Calculated properties

At the r²SCAN+rVV10 level, Zr(NMe2)4 adsorbed on Ge(100)-(2×1), with one OH and one H on each dimer, and every OH on the same side of the row (coverage 0.78 per nm², intact) (remark: at best metastable, as a reacted form is lower in r2SCAN+rVV10) shows a shortest bond from adsorbate Zr to surface O of 2.40 Å, a shortest hydrogen bond (O-H···N, from the surface's H to the acceptor) of 1.73 Å, a largest change in Zr-N bond length on adsorption of 0.102 Å and a largest change in C-N bond length on adsorption of 0.023 Å.